{"formula": "Mg3AsCl3", "sg": "#6", "xc": "DFT-LDA", "directionally averaged hole effective mass (harmonic mean) [mₑ]": 0.466}
{"formula": "CuMgKSe2", "sg": "#13", "case": "lattice parameters set to KMgCuS2 values", "xc": "HLE16", "directionally averaged hole effective mass (harmonic mean) [mₑ]": 1.282}
{"formula": "Be3Cd5S7Te", "sg": "#8", "case": "under uniaxial strain of -3% in the [010] direction", "xc": "r²SCAN", "directionally averaged hole effective mass (harmonic mean) [mₑ]": 0.555, "ΔE vs. the undeformed cell [meV/atom]": 4.618, "longitudinal stress in uniaxial tension (+) or compression (−) [GPa]": -2.186}
{"formula": "Ne", "sg": "#229", "case": "+3% (001) biaxial strain", "xc": "GLLB-SC", "remark": "doubtful", "directionally averaged hole effective mass (harmonic mean) [mₑ]": 8.800}
{"formula": "B-Nb2O5", "xc": "GGA-PBEsol", "directionally averaged hole effective mass (harmonic mean) [mₑ]": 3.524}
{"formula": "C2As2F12N2Te4", "sg": "#14", "case": "P = 4 GPa", "xc": "HISS", "remark": "doubtful", "directionally averaged hole effective mass (harmonic mean) [mₑ]": 2.105}
{"formula": "KHgTlCl6", "sg": "P312", "xc": "TASK", "remark": "doubtful", "directionally averaged hole effective mass (harmonic mean) [mₑ]": 4.315}
{"formula": "Ba2SrTa2O8", "sg": "R-3m", "case": "on the lattice of Ba2SrV2O8", "xc": "SOGGA", "directionally averaged hole effective mass (harmonic mean) [mₑ]": 2.545}